DFT results

- Ge(100)-(2×1), with one H on each dimer atom, surface Ge atom (bonded to 3 Ge, and to Si of the adsorbate; 0.1 Å above the adsorbate-free surface's top heavy atom) beside the adsorbed product of the step Ge-H* + SiH2(NEt2)2 → Ge-SiH2(NEt2)* + HNEt2, coverage 0.78 per nm²: r²SCAN+rVV10 (remark: the product may have lower forms) smallest bonded Ge–Ge distance 2.46 Å, longest Ge-Ge bond distance 2.50 Å, Ge(surface)-Si(adsorbate) bond distance 2.40 Å